formula  symmetry  functional  result
C8H12N6O3  P-1  r2SCAN+rVV10  mean C Bader volume 6.8 Å^3; mean H Bader volume 3.9 Å^3; mean O Bader volume 17.0 Å^3; mean N Bader volume 14.8 Å^3
NiSn3Sr  #107  r²SCAN  bulk modulus B_0 65 GPa
Cl6CsLiRe  #149  r2SCAN+rVV10  V/N 30 A^3/atom
As4Ba3Sn2  #14  r2SCAN+rVV10  Pugh ratio (K/G) 1.66; longitudinal sound velocity 3.67 km/s; v_t 2.12 km/s; average speed of sound 2.36 km/s; Debye temperature 219 K; κ_ph,min 0.43 W m-1 K-1
CuPt-ordered InGaSb2  R3m  r2SCAN+rVV10  V/N 32 A^3/atom
YAmN2  R-3m  r²SCAN  size of the spin moment per americium atom with spin-orbit interaction included 5.30 μB; size of the spin moment per nitrogen atom with spin-orbit interaction included 0.19 μB; net spin magnetisation including spin-orbit coupling 5.82 μB per formula unit
Sc11Ni4Ga9  Cmmm  r²SCAN  Fermi-level density of states 0.50 per eV per atom
Ag3F8Mn  #21  r2SCAN+U  local magnetic moment on Mn 2.52 μB
Cl2Cs2F2Hg  #139  r2SCAN+rVV10  calculated minimum direct energy gap 3.79 eV; calculated band gap including spin-orbit coupling 2.66 eV
Rb2Pb2Se2S  C2/m  r2SCAN+rVV10  E_hull 73 meV atom⁻¹; cohesive energy of the solid 3.22 eV per atom; mass density 5.16 g/cm³; ΔH_f (incl. SOC) -0.835 eV per atom
Ca3IrC4  C2/m  r²SCAN  V/N 16 A^3/atom
C36H24N6O8S4Zn2  #2  r2SCAN+rVV10  n(N 2p) per atom summed over filled states 3.6; nitrogen 2p band centre (filled states only, valence band top at zero) -4.08 eV; n(H 1s) per atom summed over filled states 0.7; hydrogen 1s band centre (filled states only, valence band top at zero) -5.98 eV; n(Zn 3d) per atom summed over filled states 10; zinc 3d band centre (filled states only, valence band top at zero) -4.47 eV
AgAu3GaIn  #11  r²SCAN  mean Bader charge on silver atoms -0.01 e; mean Bader charge on gold atoms -0.46 e; mean Bader charge on indium atoms 0.77 e; mean Bader charge on gallium atoms 0.64 e
AgCaLaMg  #216  r²SCAN  formation energy -0.2 eV per atom
La2RhGe6  P-3m1  r²SCAN  n(La 5d) per atom summed over filled states 2.2; La 5d-band center vs. E_F (occupied states) -3.58 eV; n(La 4f) per atom summed over filled states 0.3; La 4f-band center vs. E_F (occupied states) -1.61 eV; n(Rh 4d) per atom summed over filled states 8.4; Rh 4d-band center vs. E_F (occupied states) -3.01 eV
Ga6NV10  #162  r²SCAN  Fermi-level density of states 0.43 per eV per atom
Rh5Zn  C2/m  r²SCAN  n(Rh 4d) per atom summed over filled states 8.2; Rh 4d-band center vs. E_F (occupied states) -2.87 eV; n(Zn 3d) per atom summed over filled states 10; Zn 3d-band center vs. E_F (occupied states) -7.14 eV
Ba2HfN4Pu  #99  r2SCAN shifted to the HSE06 gap  RI at 589 nm (polarization ⊥ c) 1.86; c-axis refractive index at 589 nm 2.80
Ga3Hf2Pd2  #12  r²SCAN  optical absorption per unit volume of a small spherical particle in water between 400 and 700 nm 13 μm²/μm³; optical absorption per unit volume of a small spherical particle in water between 700 and 1350 nm 4.0 μm²/μm³
NaPrTe2  #227  r2SCAN+rVV10  elastic stiffness constant C11 68.5 GPa; elastic stiffness constant C12 14.6 GPa; elastic stiffness constant C44 16.6 GPa
ordered CuI0.25Br0.5Cl0.25  #121  r2SCAN shifted to the HSE06 gap  static refractive index n(0) 2.14; optical dielectric constant 4.57; refractive index at 589 nm 2.26; long-wavelength refractive-index anisotropy 0.006; double refraction for 589 nm light 0.010; lowest photon energy with direct absorption coefficient α_dir ≥ 1 μm⁻¹ 2.38 eV
FrI5Rb4  #166  r2SCAN+rVV10  splitting of the top two valence bands 0.00 eV
TiCr5P3  P21/m  r²SCAN  V/N 13 A^3/atom
As2O8Pb3  #166  HSE  calculated minimum direct energy gap 4.40 eV; calculated band gap including spin-orbit coupling 3.89 eV; calculated E_g^dir (with SOC) 4.02 eV